Calculated properties

monolayer In₂SeTe₂ in the α-In₂Se₃ structure with atomic sequence Se–In–Te–In–Te from bottom to top, centred-middle-anion AbCaB stacking, both metals sixfold, clamped to the polar lattice, referenced to the polar form with its fourfold metal below
functional: r2SCAN+rVV10
remark: not checked against measurements; rough, as the gap is nearly or fully closed
energy difference ΔE with respect to the polar phase: 94.35 meV per 5-atom cell

single-layer α-In₂Se₃-structured AlGaTe₃ with atomic planes Te/Al/Te/Ga/Te from the bottom up, AbBaC-stacked polar form on its own relaxed lattice, the reference polar form having its fourfold metal below
functional: DFT (LDA)
remark: not checked against measurements; rough, as the gap is nearly or fully closed; the gap closes away from the polar form, so it's sensitive to the k-mesh; the polar form is unstable
energy difference ΔE with respect to the polar phase: 3.50 meV per 5-atom cell

monolayer GaInSe₂Te in the α-In₂Se₃ structure (bottom to top: Se-Ga-Te-In-Se), E(AbCaB) − E(polar, fourfold metal below), AbCaB with sixfold metals and centred middle anion on its own relaxed lattice
functional: DFT-r2SCAN
remark: not checked against measurements; rough, as the gap is nearly or fully closed; the gap closes away from the polar form, so it's sensitive to the k-mesh
energy difference ΔE with respect to the polar phase: 273.24 meV per 5-atom cell

monolayer In₂SSe₂ in the α-In₂Se₃ structure with atomic sequence Se–In–S–In–Se from bottom to top, 6-fold metals, middle anion centred, AbCaB, polar-phase lattice parameters
functional: DFT-PBEsol
remark: not checked against measurements
energy difference ΔE with respect to the polar phase: 164.58 meV per 5-atom cell

monolayer AlInSSe₂ in the α-In₂Se₃ structure (bottom to top: Se-Al-S-In-Se), centred-middle-anion AbCaB stacking, both metals sixfold, clamped to the polar lattice, referenced to the polar form with its fourfold metal below
functional: DFT-r2SCAN
remark: not checked against measurements
energy difference ΔE with respect to the polar phase: 621.70 meV per 5-atom cell

monolayer AlGaSe₂Te in the α-In₂Se₃ structure (bottom to top: Se-Al-Te-Ga-Se), the polar form is the one with its fourfold metal below, lowest form kept from a search in a 1×2 cell, on the polar form's lattice, space group Cm
functional: r2SCAN+rVV10
remark: not checked against measurements; rough, as the gap is nearly or fully closed; the gap closes away from the polar form, so it's sensitive to the k-mesh; the polar form is unstable; only roughly relaxed, and may have returned to the polar or another known form
energy difference ΔE with respect to the polar phase: -291.00 meV per 5-atom cell